amorphous-phase GeSe2, reaction Se-Se + H2S → Se-SH + H-Se of one molecule with one Se-Se bond, 3 typical bonds, averaged by r2SCAN on r2SCAN+rVV10 geometries (remark: barely checked against measurements; a learned potential made the glass; probably about 0.2 eV too low, to judge by coupled cluster on molecules; many such bonds gave no path; a higher saddle may lie on the way; at some sites a higher saddle may lie on the way) → energy of the activated complex relative to the free gas and the bare glass 1.78 eV, transition-state energy above the molecule's lowest state beside the bond 1.77 eV
h-BN in P63/mmc, Be on B's site next to Si on B's site, at the measured lattice, charge 0, atom: Be with 3 N at 1.54 to 1.56 Å, part of the defect by HSE06 ΔSCF on r2SCAN geometries (remark: such values missed their lab check, which had only other elements) → Be 1s core-level binding energy shift relative to substitutional Be on the B site in charge state -1 1.21 eV
Pca2_1 HfO2 (101) slab in vacuum (8 cation layers), polar axis [001], 1 added O (peroxo) per side per 36 Å² cell by one-shot HSE06 on r2SCAN+rVV10 orbitals and geometries (remark: not checked against measurements; it may have no barrier to the lower form; only metastable; the k-mesh can miss a band edge) → bulk-referenced electron affinity (positive polarization face) 0.74 eV
Si2Cl6 adsorbed on Si-terminated PtSi(011) (axes b < a < c) precovered with 5.1 F per nm², 1.58 nm² cell by rev-vdW-DF2 (remark: this method missed its lab check on clean surfaces) → energy of adsorption (negative = exothermic) -0.42 eV, change in adsorption energy relative to the clean surface (positive = weaker binding) 0.09 eV
N(CH3)3 adspecies on the Al termination of NiAl(100) by rev-vdW-DF2 (remark: this method missed its lab check on binding energies) → harmonic Gibbs free energy of adsorption at 10 Pa and 200 °C 0.12 eV, harmonic Gibbs free energy of adsorption at 10 Pa and 300 °C 0.37 eV, harmonic Gibbs free energy of adsorption at 10 Pa and 400 °C 0.62 eV
thermal ALD of Ir on Ir(211) using Ir(acac)3 and H2, doses: 10 Pa for 2 s then 100 Pa for 10 s, with 5 s purges, acac: acetylacetonate by a mean-field microkinetic model on optB88-vdW//rev-vdW-DF2 (worse than guessing on published processes) (remark: this model missed its lab check; every site acts as a step edge in the model; the model has no sink for the precursor's carbon, so any that stays limits growth; no sign that the precursor is stable) → ALD process window, max. temperature (50–400 °C scanned) 400 °C
aqueous half-reaction [AsO2(HPO4)(OH)]²⁻ + 2 H⁺ + 2 e⁻ → [As(PO4)(OH)2]²⁻ + H2O, ligand, in any protonation state: phosphate by ωB97M-V/SMD//B3LYP-D4 with no outer waters (remark: this method missed its lab check; the method's mean absolute error on like measurements is 0.49 V) → E⁰ vs. standard hydrogen electrode 0.51 V
gaseous RuO, name: ruthenium monoxide by binary-encounter-Bethe (BEB) theory on G0W0 levels//ωB97X-D3(BJ) (remark: not checked against measurements) → total electron impact ionisation cross-section at 8 eV 0.0105 Å², total electron impact ionisation cross-section at 10 eV 0.394 Å², total electron impact ionisation cross-section at 12 eV 1.06 Å², total electron impact ionisation cross-section at 15 eV 2.32 Å², total electron impact ionisation cross-section at 20 eV 4.11 Å², total electron impact ionisation cross-section at 30 eV 6.26 Å²
a-InGaZnO (In:Ga:Zn = 2:1:1), Zn atom (bonded to 5 O; to 4 O without the defect; 3.57 Å from the defect) at an O vacancy holding one H (charge -1; as H on metal; the missing O was bonded to 3 In and 1 Zn; nearest metals In at 1.8 Å, In at 2.1 Å, Zn at 2.2 Å, In at 2.3 Å and Ga at 3.2 Å) by r²SCAN (remark: such values missed their lab check; a learned potential made the glass; it may ionize in a larger cell; metals trap two of the electrons, and in HSE06 such forms are almost never as stable as charge +1) → zinc-67 quadrupolar coupling C_Q -30.2 MHz, quadrupole asymmetry parameter η 0.44
a-InGaZnO (In:Ga:Zn = 5:1:6), O atom (bonded to 4 Zn; 2.39 Å from the defect) at an O vacancy with one H 3.3 Å away (charge -1; as H on metal; the missing O was bonded to 2 In and 2 Zn; the metals nearest to the vacant site are In at 1.6 Å, Zn at 1.8 Å, Zn at 2.0 Å, Zn at 2.3 Å and Zn at 3.6 Å) by LAK on r2SCAN geometries (remark: such values missed their lab check; a learned potential made the glass; it may ionize in a larger cell; metals trap two of the electrons, and in HSE06 such forms are almost never as stable as charge +1) → C_Q (e²qQ/h) of ¹⁷O 1.41 MHz
gaseous Cu(nacnac)(OH2), name: aqua(N,N'-dimethyl-2,4-pentanediiminato)copper by r2SCAN-D4//ωB97X-D3(BJ) (remark: not checked against measurements; the ion is at best metastable) → VDE (fragmented anion, loosely held together) 0.70 eV
the product complex of the gas-phase ligand exchange PtH(CH3)(CO)2 + AlH3 → PtH2(CO)2 + AlH2(CH3), singlet by ωB97X-D3(BJ) → entropy minus the summed entropies of the isolated reactants, all at 1 bar and 298 K -151.8 J/(mol K), Pt···Al separation in the additional bonding contact between the reactants 2.52 angstrom, MBO of the extra Pt–Al bond between the two reactants 0.38, Pt···H separation in the additional bonding contact between the reactants 1.75 angstrom, MBO of the extra Pt–H bond between the two reactants 0.48, Hirshfeld fragment charge (first reactant) 0.05 e
AlH2* + CuCl* → AlH2Cl* + Cu* on Al/Cu-terminated η2-CuAl(001) (b < c < a setting) by r2SCAN+rVV10//rev-vdW-DF2 (remark: the same calculation in rev-vdW-DF2 missed its lab check; the saddle is only one stage's, and another may be higher; DFT didn't follow the whole path; the top lies below the separated reactants or products) → reaction barrier referenced to the separately adsorbed reactants 0.19 eV
missing oxygen atom with 2 added hydrogen atoms near the Si(001)/HfO2 interface, 1.1 Å deep in a-HfO2 from interface 1 (top (001) surface of Si) by r²SCAN (remark: one site in one model; shallow levels aren't counted) → most stable defect charge state with the Fermi energy at the top of the silicon valence band 2 e, q(EF = EC), Si 0.00 e
polar orthorhombic Hf0.25Zr0.75O2 (space group 29) with cation-site Ca at 6.25% and compensating O vacancies on 3.12% of the O sublattice, unstressed, disorder represented by a single Zr23Hf7Ca2O62 quasirandom cell by LDA (remark: not checked against measurements) → lattice constant a 5.209 angstrom, lattice parameter b 5.011 angstrom, lattice constant c 5.064 angstrom
cubic Nb in Im-3m, #229, interstitial Be atom by RPBE on r2SCAN geometries (remark: not checked against measurements) → E_sol(Be) vs. bulk Be 2.02 eV
amorphous In-Ga oxide (In:Ga = 3:1), O atom (bonded to 2 In and 1 Ga; to 1 In and 2 Ga without the defect; 2.62 Å from the defect) at interstitial H (charge -1; as a hydroxyl; nearest metals In at 2.6 Å, In at 2.6 Å, In at 2.7 Å, In at 2.7 Å and In at 3.1 Å) by r²SCAN (remark: such values missed their lab check; a learned potential made the glass; metals trap two of the electrons, and in HSE06 such forms are almost never as stable as charge +1; includes a lasting rearrangement of the glass) → C_Q (e²qQ/h) of ¹⁷O 4.93 MHz, quadrupole asymmetry parameter η 0.36
HfO2/SiO2 bilayer on (110) silicon, O atom (bonded to 2 Si at 1.62 to 1.65 Å with an angle of 140°; 4.4 Å from the defect's centre; 0.6 Å into the amorphous SiO2 from the Si/SiO2 interface at the channel's lower face) at interstitial H (charge -1; 0.6 Å into the amorphous SiO2 from the SiO2/HfO2 interface nearest the channel's lower face) in a stack by HSE (remark: one small model of the interface) → O IAO charge (ground state) -0.89 e
AuAl2 in Fm-3m, interstitial B, most stable site, B taken from B2H6 with release of H2 by RPBE on rescaled r2SCAN geometries (remark: not checked against measurements; the lowest interstitial has a host atom off its site, which may take a high barrier to reach) → energy of solution ΔE_sol (ZPE not included) 2.91 eV, solution energy including r2SCAN zero-point energy 2.54 eV
gaseous Ge(Me-amd)2, name: bis(N,N'-dimethylacetamidinato)germanium by ωB97M-V//ωB97X-D3(BJ) → E(cation//cation) − E(cation//neutral) -0.83 eV
amorphous Ga-Zn-O with Ga:Zn = 5:1, O atom (bonded to 2 Ga and 1 Zn; to 3 Ga without the defect; 3.48 Å from the defect) at an O vacancy (charge 0; the missing O was bonded to 3 Ga and 1 Zn; nearest metals Ga at 1.4 Å, Ga at 1.8 Å, Zn at 2.6 Å, Ga at 2.8 Å and Ga at 3.5 Å) by r²SCAN (remark: not checked against measurements; a learned potential made the glass; includes a lasting rearrangement of the glass; with the core hole its sign may differ) → initial-state ΔBE(O 1s) vs. the O mean in the defect-free film -0.32 eV, defect-induced initial-state shift in the O 1s binding energy of the same atom -0.11 eV
4H-SiC, substitutional vanadium on the Si site paired with an interstitial F atom, 4H polytype, charge 0, on the Si site with 4 C at 1.89 to 1.90 Å, atom: F with 2 Si at 1.88 Å, 1 V at 1.90 Å and 6 C at 2.26 to 2.31 Å, part of the defect by PBEsol ΔSCF on r2SCAN geometries (remark: such values missed their lab check, which had only other elements) → F 1s core-level binding energy shift relative to substitutional F on the C site in charge state +1 -2.16 eV
reaction WOCl4(g) + 2 Zn(C2H5)2(g) → W(s) + 2 ZnCl2(g) + 3/2 C2H4(g) + 2 C2H6(g) + CO(g) + H2(g) by ωB97M-V with measured sublimation enthalpies (remark: this method missed its lab check) → enthalpy change of the reaction at 298 K -2.02 eV
H/Si(110) (H-capped everywhere but the reacting site), band of the Si-H stretch of SiH bonded to Ge and two Si (one mode per cell) at the reacting site after the step AsH3(g) → AsH2* + H* (at two bonded surface atoms (bare Ge and bare Ge)), in-plane cell area of 1.3 nm² by rev-vdW-DF2 (remark: the product may have lower forms) → harmonic frequency 2071 cm^-1
CH3OH(a) → CH3(a) + OH(a) on Ru(0001) precovered with 5.9 × 10¹⁴ C2H5/cm², in-plane cell area 1.02 nm² by optB88-vdW//rev-vdW-DF2 (remark: the same calculation in rev-vdW-DF2 missed its lab check on clean surfaces' barriers; the program warned about an electronic state; a lower path, on which other bonds change too, may exist) → activation energy from the adsorbed reactant 2.14 eV, activation barrier for the back reaction starting from separately adsorbed products 2.28 eV, Ea,app (from the gas-phase reactant) 1.75 eV
bare (110)-oriented RuO2 surface, ordered monolayer of the carboxylic acid C5H10O2 (R-COOH → RCOO* + H*, R = butyl, H* on a surface anion) by BEEF-vdW on rev-vdW-DF2 geometries (remark: not checked against measurements; r2SCAN+rVV10's magnetism here may be an artefact; a small difference, which magnifies errors; at one density or more, without spin, though the layer may be magnetic) → differential reaction energy per molecule from 2.55 to 3.40 molecules/nm² (negative = favorable) -0.8 eV
θ-Al2O3 in C2/m, interstitial Fe, in the lowest form on its migration path by GGA-PBEsol (remark: a rival form or path lies close; not checked against measurements) → relaxation volume at charge +3, Fermi level at the top of the valence band 15.9 Å^3, relaxation volume for q = +3, EF at the CBM 37.5 Å^3
P-for-Mo substitution at the coincidence interface of TiN(001) on tetragonal MoSi2(110), solute coverage 1 atom per 1.06 nm², 6:12 coincidence cell, 1.7° rotation, TiN strained 2.7% and -3.8% by r²SCAN (remark: not checked against measurements; an idealized interface, with no sites tried inside the TiN; the solute relaxes over 1 Å off that site) → E_seg at the most stable segregation site, relative to a substitutional site in bulk MoSi2 (negative if bound) -4.01 eV
Si2N2O, primary Si recoil, sinoite structure, c < b < a, PKA with 3 N and 1 O nearest neighbours, 200 atoms at 0 K, launch direction [0.15 0.22 -1] lying 48° from the nearest bond, closest pass 0.8 Å to the N atom 3.1 Å ahead, a single trajectory at a recoil energy of 61.6 eV by RPBE on r2SCAN geometries (remark: not checked against measurements) → total formation energy of the relaxed residual defects 6.21 eV
reaction W((CH3)3CN)2(N(CH3)2)2* → W(CH3C(CH2)(CH3)N)((CH3)3CN)(N(CH3)2)2* + H* on Si-terminated tetragonal WSi2(112) by rev-vdW-DF2 (remark: this method puts whole depositions too far uphill) → energy of reaction with all species adsorbed separately -0.57 eV
the reaction Cu(hfac)(vtms)* → Cu(hfac)* + vtms* on Al-terminated θ-CuAl2(001) precovered with 5.5 C2H5 per nm², 1.83 nm² cell, hfac: hexafluoroacetylacetonate, vtms: vinyltrimethylsilane, SiC5H12 by optB88-vdW//rev-vdW-DF2 (remark: the same calculation in rev-vdW-DF2 missed its lab check on clean surfaces' barriers; the surface itself rearranges; it may split as it lands; no saddle was found on the path) → proposed-path barrier height above the adsorbed initial state 1.22 eV
alpha-quartz GeO2, substitutional Al on the Ge site paired with substitutional P on the Ge site, charge 0, C1 symmetry, local vibrational mode: the 9th highest of 12, in a phonon gap by r²SCAN → mode kinetic energy fraction on O at 1.50 Å from the defect's P 0.20, fraction of the mode's kinetic energy on an O atom 1.55 Å from the defect's P (larger fraction of 2 such atoms) 0.18, mode kinetic energy fraction on O at 1.56 Å from the defect's P 0.14, proportion of the vibrational mode's kinetic energy carried by an O neighbour 1.55 Å away from the P of the defect (lesser share of 2 such neighbours) 0.10, mode kinetic energy fraction on O at 1.73 Å from the defect's Al 0.07, fraction of the mode's kinetic energy localized on the defect's P atom 0.07